DFT results

r2SCAN gives triclinic BaAg₂ZnF₈ (P1̄, No. 2) a density of states within about 0.4 eV of the Fermi level of 0.404 states/eV per atom. LDA predicts that orthorhombic Au₄SnSiSb₂ (Imma, No. 74) has a density of states within about 0.4 eV of the Fermi level of 0.409 states/eV per atom.